InGaZnO4 (P2/m), Si dopant on a Ga site paired with a N dopant on an O site, Ga and Zn ordered in rows, charge +1, spin 1/2, on the O site with 2 Ga and 2 Zn at a mean 2.03 Å, about C1 symmetry, nucleus: Zn with 3 O at 1.97 to 2.00 Å and 1 N at 2.04 Å, 2.04 Å from the atom with the most spin | r2SCAN on HSE06 geometries (remark: the isotropic part lacks core polarization) | ⁶⁷Zn Fermi contact parameter a -22.0 MHz | axial hyperfine parameter b(⁶⁷Zn) (where A∥ = a + 2b) -1.43 MHz
V_O defect in the interface region of HfO2 on GaN(0001), 2.5 Å into the amorphous HfO2 from interface 1, the Ga face, (0001), of GaN against HfO2, at a site bonded to 3 Hf, Fermi level at the VBM of GaN, against O2 molecules | HISS (remark: one site in one model; not checked against measurements) | E_f (q = +1) 1.63 eV
gas-phase EI fragmentation pathway WH2F3 + e⁻ → WH2F2 + F⁺ + 2e⁻ | CCSD(T)//ωB97X-D3(BJ) (remark: not checked against measurements; a ground state's spin is unsure) | thermochemical threshold at 0 K 22.05 eV
In2O3 in the amorphous phase, In atom (bonded to 6 O; 3.96 Å from the defect) at an O vacancy (charge +2; the missing O was bonded to 4 In; nearest metals In at 2.2 Å, In at 2.5 Å, In at 2.9 Å, In at 3.0 Å and In at 3.6 Å) | HSE06 on r2SCAN geometries (remark: such values missed their lab check, which had only other elements; a learned potential made the glass) | nuclear quadrupole interaction constant C_Q(¹¹⁵In) -197 MHz